Calculated properties

With r2SCAN meta-GGA, we obtain for CoIn6 [P4/mmm] (-1% uniaxial strain along [100]) a lattice constant c of 8.141 Å, a density of 7.710 g/cm³, a mean distance to the nearest neighbour of 2.812 Å, a shortest distance from In to its first shell of neighbours of 2.672 Å, a longest distance from In to its first shell of neighbours of 3.413 Å and a mean transverse strain of 0.291 %.
Calculations on calcium nickel oxide (CaNiO3) [P63mc] with DFT-LDA yield a theoretical band gap of 1.15 eV.
Calculations on CeNiGe [P63/mmc] with HSE06 hybrid DFT yield a theoretical band gap of 0.51 eV.
With r2SCAN meta-GGA, we obtain for scheelite-type SrZnF4 (biaxial ε_∥ = +0.5%, (100) plane) an onset of strong absorption (10 per μm) of 7.089 eV, a reflectance at 589 nm of 3.744 %, a refractive index at 589 nm of 1.480, an extinction coefficient at 589 nm of 0.000, a refractive index at 193 nm of 1.658 and an extinction coefficient at 193 nm of 0.087. In the lab, unstrained SrZnF4 (I41/a) shows a refractive index of 1.455 (at 589 nm).